Compound & Space group & Theory & Mean energy of a set of vacancies with the RPA's correction [eV] \\
\hline
tetragonal ScZr$_{2}$Sn & P4/mmm & r²SCAN with the RPA's correction & 1.85 \\